{"compound": "Ca2MgRh3", "system": "thin (10-10)-oriented layer, around 10 Å in thickness, indices relative to the ordered structure's axes, outermost Ca exchanged for Ba", "method": "DFT-PBEsol", "mean density of states in a window of roughly ±0.2 eV centred on E_F [states/eV per atom]": 0.830}
{"compound": "La3MnGa3Ge2", "space_group": "P-62m, #189", "system": "(10-10) face, 18.7-Å-thick slab", "method": "WC", "remark": "not the ground state", "mean density of states in a window of roughly ±0.2 eV centred on E_F [states/eV per atom]": 0.617, "spin polarization near E_F [%]": -24.54, "maximum local spin moment [μB]": 3.058}
{"compound": "SrAu6Ge", "space_group": "R-3m, #166", "method": "WC", "mean density of states in a window of roughly ±0.2 eV centred on E_F [states/eV per atom]": 0.315}
{"compound": "PdAu3Sn6", "space_group": "P21/c, #14", "system": "(001) face, 14.4-Å-thick slab", "method": "DFT-r2SCAN", "mean density of states in a window of roughly ±0.2 eV centred on E_F [states/eV per atom]": 0.386}
{"compound": "Hf4NiSn", "space_group": "P4/mcc, #124", "system": "(101) face, 4.2-Å-thick slab", "method": "vdW-DF3-opt2", "mean density of states in a window of roughly ±0.2 eV centred on E_F [states/eV per atom]": 1.004}
{"compound": "YSc2ZrSb2", "space_group": "I4mm", "system": "(100) surface, 8.3 Å film", "method": "DFT-r2SCAN", "mean density of states in a window of roughly ±0.2 eV centred on E_F [states/eV per atom]": 1.073}
{"compound": "Co4Ni", "space_group": "Immm, #71", "system": "(010) face, 3.5-Å-thick slab", "method": "TM", "mean density of states in a window of roughly ±0.2 eV centred on E_F [states/eV per atom]": 1.024, "spin polarization near E_F [%]": -69.25, "maximum local spin moment [μB]": 1.846}
{"compound": "TaAu5", "space_group": "C2/m, #12", "method": "r2SCAN+SOC", "mean density of states in a window of roughly ±0.2 eV centred on E_F [states/eV per atom]": 0.434}